Simulation summary

Compound & Symmetry & System & Functional & Remark & Result \\
\hline
Ga-Zn-O in the amorphous phase (Ga:Zn at. ratio 1:1) & - & O atom (bonded to 2 Ga and 1 Zn; 3.80 Å from the defect) at an O vacancy (charge 0; the missing O was bonded to 1 Ga and 2 Zn; nearest metals Ga at 1.4 Å, Zn at 1.5 Å, Zn at 1.8 Å, Ga at 3.3 Å and Ga at 3.4 Å) & LAK on r2SCAN geometries & such values missed their lab check; a learned potential made the glass & quadrupole coupling C_Q of ¹⁷O 5.70 MHz \\
O vacancy in the vicinity of the a-In$_2$O$_3$/a-HfO$_2$ interface & - & 0.6 Å into the amorphous In2O3 from interface 1, at a site bonded to 1 Hf + 2 In, Fermi level at the VBM of amorphous In2O3, against O2 molecules & DFT-r2SCAN & one site in one model; not checked against measurements & formation energy (charge +1) 1.93 eV; formation energy (charge 0) 3.11 eV \\
zinc-blende InP & - & Tc atom occupying an In lattice site, in its lowest form at each charge & DFT-r2SCAN & - & isotropic principal value of the elastic dipole (positive if it expands the crystal) (charge +1, Fermi level at the valence band top) -5.2 eV \\
otherwise H-covered Ge(001)-2×1 & - & reaction CH3* + H* → CH4(g) (recombinative desorption) at facing atoms of two dimer rows (Ge-CH3 and Sn-H), 2.56 nm² cell & transition-state theory on rev-vdW-DF2//r2SCAN+rVV10 & r2SCAN+rVV10 missed its lab check on barriers & log10 of the rate constant of crossing the barrier in s⁻¹ (300 °C) -2.1; log10 of the rate constant of crossing the barrier in s⁻¹ (400 °C) 0.1; log10 of the rate constant of crossing the barrier in s⁻¹ (500 °C) 1.8 \\
rutile SnO2 & P42/mnm & Au on Sn's site, net spin 1 μB at charge 0 and 2 μB at charge -1 & DFT-HSE06 & the spin is unsure; such barriers missed their lab check, and real ones can be far lower & classical capture barrier from the configuration-coordinate curves (electron capture at charge 0) 0.14 eV; Marcus capture barrier (electron capture at charge 0) 0.13 eV; Marcus capture barrier (hole capture at charge -1) 0.51 eV \\
a-In–Ga–Zn–O with cation ratio In:Ga:Zn = 2:3:1 & - & In atom (bonded to 6 O; 3.47 Å from the defect) at an O vacancy (charge +2; the missing O was bonded to 2 In and 2 Ga; nearest metals Ga at 2.1 Å, In at 2.3 Å, Ga at 2.4 Å, In at 2.7 Å and Ga at 3.3 Å) & DFT-r2SCAN & not checked against measurements; a learned potential made the glass; without the cell's charged background, about 0.2 eV higher per unit of positive charge; with the core hole its sign may differ & initial-state In 1s binding-energy shift (relative to its element's mean in the defect-free film) 0.63 eV; initial-state In 1s binding-energy shift (relative to the same atom without the defect) -0.03 eV \\
H-covered diamond(111) with one H per top C site & - & ordered monolayer of the alkyne C12H5F17 (C-H* + R-C≡CH → C-CH=CHR*, R = 1H,1H,2H,2H-perfluorodecyl), 2.61 molecules per nm², 1 per cell & BEEF-vdW on rev-vdW-DF2 geometries & this kind of calculation missed its lab check; such changes were mostly too negative & change in work function on coating (the step in the vacuum level, with no band bending) 0.20 eV \\
pristine (0001) surface of hexagonal La$_2$O$_3$ & - & ordered monolayer of the alcohol C8H18O (R-OH → RO* + H*, R = octyl, H* on a surface anion), 2.99 molecules per nm², 2 per cell & r2SCAN+rVV10 on rev-vdW-DF2 geometries & this kind of calculation missed its lab check; such changes were mostly too negative; includes a rearrangement of the surface & change in work function on coating (the step in the vacuum level, with no band bending) -1.06 eV \\
reaction Ni(CH2CHCH2)(Cp)* → Ni(CH2CHCH)(Cp)* + H* on Al/Ni-terminated NiAl(110) precovered with 10.7 H per nm² & - & 0.94 nm² cell & harmonic transition-state theory on optB88-vdW//rev-vdW-DF2 & the same calculation in rev-vdW-DF2 missed its lab check on clean surfaces' barriers; the barrier may be too high, as the path starts above the reactants' lowest state; may be too fast, as any rise to the separated fragments isn't counted & log10 of the forward rate constant in s⁻¹ (200 °C) -1.0; log10 of the forward rate constant in s⁻¹ (300 °C) 1.2; log10 of the forward rate constant in s⁻¹ (400 °C) 2.7; log10 of the reaction probability per collision from the gas (300 °C, if the layer doesn't block it) -10.1 \\
AlSb & F-43m & Cu on Al's site at the Al core of the 30° Shockley partial, Burgers vector 1/6⟨112⟩, line along ⟨110⟩, glide plane (111), core structure: glide set, with its core atoms paired along the line, one defect per 17.5 Å of line & DFT-r2SCAN & this method missed its lab check in Si & binding energy to the dislocation (positive if they attract, Fermi level at mid-gap, charge 0 at the core and -2 in the bulk) 0.28 eV; binding energy to the dislocation (positive if they attract, charge +1) 1.24 eV; binding energy to the dislocation (positive if they attract, charge 0) 1.10 eV; binding energy to the dislocation (positive if they attract, charge -1) 0.19 eV; binding energy to the dislocation (positive if they attract, charge -2) -0.11 eV \\
orthorhombic hafnium oxide (HfO$_2$) & No. 29 & Ti atom occupying a Hf lattice site, charge +2, spin 1, about C1 symmetry, nucleus: Ti with 7 O at 1.91 to 2.25 Å, part of the defect, 2.25 Å from the atom with the most spin & DFT-HSE06 & transition-metal guests' couplings missed their lab check; a lower, rearranged state exists; much of the isotropic part may be the PAW potential's error; the electron may be partly the host's own; the orbital term is left out, and may be large & isotropic ⁴⁷Ti hyperfine coupling a 3.37 MHz \\
hydroxylated anatase TiO$_2$(001) surface (4.7 terminal OH/nm²) & - & surface Ti atom (bonded to 5 O, and to O of the adsorbate; 1.6 Å below the adsorbate-free surface's top heavy atom) beside the adsorbed product of the step O-Ti(C5Me5)(OMe)2* + H2O → O-Ti(C5Me5)(OH)(OMe)* + MeOH (earlier: Ti(C5Me5)(OMe)3 binds at O-H and loses OMe as MeOH), coverage 0.78 per nm² & r2SCAN on r2SCAN+rVV10 geometries & the real surface's full reconstruction is left out; the product may have lower forms & Bader charge of Ti (ground state) 2.35 e \\
N_O defect near the interface between amorphous SiO$_2$ and the amorphous InGaZnO$_4$ beneath it & - & 0.8 Å into the amorphous InGaZnO4 from interface 1, at a site bonded to 1 Ga + 1 In + 1 Si & DFT-HSE06 & one site in one model; this method missed its lab check & isotropic N-14 hyperfine coupling of the atom with the most spin (charge state 0) 31.8 MHz \\
thermal ALD of Ni on the (111) surface of Ni with alternating Ni(Me-amd)2 and H$_2$ pulses, precursor first & - & doses: 10 Pa for 2 s then 100 Pa for 10 s, with 5 s purges, Me-amd: N,N'-dimethylacetamidinate & a mean-field microkinetic model on r2SCAN+rVV10//rev-vdW-DF2 (worse than guessing on published processes) & this model missed its lab check; the model has no sink for the precursor's carbon, so any that stays limits growth & lowest temperature of the ALD window (scanned from 50 to 400 °C) 300 °C \\
shorted metal-insulator-metal capacitor with RhAl(110) electrodes and a wurtzite AlN(0001) dielectric & - & 8 cation planes thick, CsCl-type RhAl strained to fit the film, abrupt single-domain model, polarized from bottom to top, with one N moved from the film's outermost layer into the electrode at the bottom interface, one per 83 Å², neutral cell & RPBE on r2SCAN+rVV10 geometries & not checked against measurements; the electrode is strained by up to 6.4%; an electrode reconstructed & energy to move that N into the electrode 2.76 eV \\
polar orthorhombic (Pca21) HfO2 with Sc on 6.25% of the cation sites and compensating vacancies on 1.56% of the O sites & - & (111) film at -1% biaxial strain, one quasi-random Hf30Sc2O63 cell, uniform polarization reversal with the polar and spacer layers swapping roles & DFT (LDA) & not checked against measurements & switching barrier 65.7 meV per formula unit; energy of the reversed state relative to the start, with the dopants left in place 16.3 meV per formula unit; spontaneous polarization (half the charge switched along c) 55.6 μC/cm² \\